VWMoPd (space group I4mm)
functional: HSE06
density of states within about 0.4 eV of the Fermi level: 0.511 states/eV per atom

orthorhombic C$_{3}$Te$_{2}$ (space group Cmce, orthorhombic), at 2 GPa
functional: vdW-DF
density of states within about 0.4 eV of the Fermi level: 0.229 states/eV per atom

rhombohedral SrCa$_{2}$Pt$_{9}$ (space group R-3m, rhombohedral), on the lattice of SrCa2Ni9
functional: PBEsol
density of states within about 0.4 eV of the Fermi level: 0.433 states/eV per atom

C20H16Br4InS8Se8 (space group P-1), at 2 GPa
functional: rVV10
density of states within about 0.4 eV of the Fermi level: 0.065 states/eV per atom

GeSn3S5Te3 (space group P3m1)
functional: HSE06+D3(BJ)
density of states within about 0.4 eV of the Fermi level: 0.216 states/eV per atom

U2Fe3Si (space group P63/mmc)
functional: LDA
density of states within about 0.4 eV of the Fermi level: 1.482 states/eV per atom

hexagonal ScMn$_{6}$Al$_{2}$Ge$_{4}$ (space group P-6m2, hexagonal), spins alternating (10-11) planes
functional: r²SCAN
density of states within about 0.4 eV of the Fermi level: 0.515 states/eV per atom
largest spin moment on one atom: 2.407 μB

TiCr2AlC2 (space group P63/mmc), at 5 GPa
functional: PBEsol
density of states within about 0.4 eV of the Fermi level: 0.697 states/eV per atom
spin polarisation near the Fermi level: 6.39 %
largest spin moment on one atom: 0.345 μB

monoclinic Mn$_{16}$GaGe (space group C2/m, monoclinic)
functional: HSE06
density of states within about 0.4 eV of the Fermi level: 0.554 states/eV per atom

rhombohedral LaFeO$_{3}$ (space group R-3c, rhombohedral), spins 90° spiral
functional: WC
density of states within about 0.4 eV of the Fermi level: 0.560 states/eV per atom
energy relative to the parallel start: 91.58 meV per Fe atom

cubic ordered NbMnNiAl$_{0.75}$Ga$_{0.25}$ (space group P-43m, cubic)
functional: HISS
density of states within about 0.4 eV of the Fermi level: 0.477 states/eV per atom

monoclinic Ta$_{16}$AgAu (space group C2/m, monoclinic)
functional: r²SCAN
density of states within about 0.4 eV of the Fermi level: 0.815 states/eV per atom

NTe (space group Cmcm), started as Cmcm
functional: LDA
density of states within about 0.4 eV of the Fermi level: 0.236 states/eV per atom
shear modulus (Hill average): 19.18 GPa
Young's modulus (Hill average): 50.92 GPa
Poisson's ratio (Hill average): 0.328

tetragonal WTiO$_{4}$ (space group I4$_{1}$md, tetragonal), +0.8% biaxial strain in the (001) plane
functional: r²SCAN+rVV10
remark: doubtful: the average over energy may be far from the value at the Fermi level itself, and can even change the other way
density of states within about 0.4 eV of the Fermi level: 0.503 states/eV per atom

monoclinic SrAu$_{2}$ZnSn (space group C2, monoclinic)
functional: PBEsol
density of states within about 0.4 eV of the Fermi level: 0.437 states/eV per atom
energy relative to the I-4m2 order: 6.715 meV/atom

monoclinic Fe$_{7}$Si$_{2}$O$_{12}$ (space group C2/c, monoclinic)
functional: PBEsol
density of states within about 0.4 eV of the Fermi level: 0.533 states/eV per atom
largest spin moment on one atom: 3.635 μB